DFT results

Calculations on Fr2I6Np in Fm-3m with r2SCAN+U yield an energy above hull (E_hull) of 0.0 meV/atom and a density of 5.41 g cm⁻³.
With r²SCAN, we obtain for Cu3NiSn4Sr2 in P-4m2 a Ni 3d orbital occupancy per atom of 9.0, an occupied Ni 3d band center relative to the Fermi level of -1.58 eV, a Cu 3d orbital occupancy per atom of 9.8, an occupied Cu 3d band center relative to the Fermi level of -3.26 eV, a Sn 5s orbital occupancy per atom of 1.6 and an occupied Sn 5s band center relative to the Fermi level of -7.47 eV.
With r²SCAN, we obtain for DySn6V6 in P6/mmm a V-site Vzz of -5.91 ×10²¹ V/m², an EFG asymmetry parameter η at the V site of 0.96, an unsigned quadrupole coupling constant (QCC) of V of 7.43 MHz and a highest NQR transition frequency for V of 1.44 MHz.
With r²SCAN, we obtain for AlRe3Sc2 in P6_3/mmc a (ρλ)_max (worst transport axis) of 18.1 ×10⁻¹⁶ Ω m².
Calculations on GaMn3Ni12 in P4/mmm with r²SCAN yield an on-site magnetic moment m_Ga of -0.04 μB.
Calculations on CaIr2O6 in Pnma with r²SCAN yield a shear modulus of elasticity of 81.6 GPa, an elastic modulus (E) of 209 GPa, a negative ratio of transverse to axial strain of 0.28, a density of 8.23 g cm⁻³, a bulk modulus (K) of 157 GPa and an A^U of 0.85.
Calculations on GaInSn3 in P2_1/m with r²SCAN yield an unscreened plasma energy of the conduction electrons of 5.94 eV, a smallest principal Drude plasma energy ħω_p of 5.26 eV, a lowest bulk plasmon energy of 12.87 eV, a −ε′/ε″ (633 nm) of 1.1, an opaque-surface solar absorptance α_sol of 18 % and a luminous transmittance of a 10 nm thick film of 13 %.
With r2SCAN+rVV10, we obtain for I2NbS2 in C2/m a Nb-site Vzz of 6.99 ×10²¹ V/m², an EFG asymmetry parameter η at the Nb site of 0.15, an unsigned quadrupole coupling constant (QCC) of Nb of 54.1 MHz, a highest NQR transition frequency for Nb of 9.00 MHz, an I-site Vzz of -40.8 ×10²¹ V/m² and an EFG asymmetry parameter η at the I site of 0.71.
With r²SCAN, we obtain for AuPd12Sn3 in P4/mmm a reflectance at 450 nm of 60 %, a reflectance at 550 nm of 61 %, a reflectance at 633 nm of 63 % and a reflectance at 650 nm of 64 %.
Calculations on CoFeScSi2 in I-4m2 with HSE06 yield a calculated VBM–CBM gap of 0.00 eV.
Calculations on Al15Tb4Zr in R-3m with r²SCAN yield a Zr-site Vzz of 2.49 ×10²¹ V/m², an EFG asymmetry parameter η at the Zr site of 0.00, an unsigned quadrupole coupling constant (QCC) of Zr of 10.6 MHz and a highest NQR transition frequency for Zr of 3.18 MHz.
With r²SCAN, we obtain for Pd5SbSe in P4/mmm a ΔHf of -0.29 eV per atom.